DFT results

r2SCAN gives the Pa2GeSe(001) surface (I41/amd) a ΔE_ads of undissociated H2 at the r²SCAN level of -0.30 eV.
r2SCAN predicts that the Nd6Mg3O2N2Se6F2(1-22) surface (P-1) has a ΔE_ads of undissociated H2 at the r²SCAN level of -0.15 eV.
r2SCAN predicts that the RbKCaSnO4(100) surface (I-4) has a ΔE_ads of undissociated H2 at the r²SCAN level of -0.19 eV.
r2SCAN predicts that the half-Heusler MgNiSb(110) surface (F-43m) has a ΔE_ads of undissociated H2 at the r²SCAN level of -0.39 eV.
r2SCAN gives the TlHf2S4(101) surface (P21/m) a ΔE_ads of undissociated H2 at the r²SCAN level of -0.10 eV.
r2SCAN gives the Ni2Cu4InSb(112) surface (P-4m2) a ΔE_ads of undissociated H2 at the r²SCAN level of -0.23 eV.
r2SCAN gives the MgRh2Ge2(11-20) surface (P-3m1) a ΔE_ads of undissociated H2 at the r²SCAN level of -0.06 eV.
r2SCAN gives the Sc3ZrAs4(100) surface (Pm-3m) a ΔE_ads of undissociated H2 at the r²SCAN level of -0.15 eV.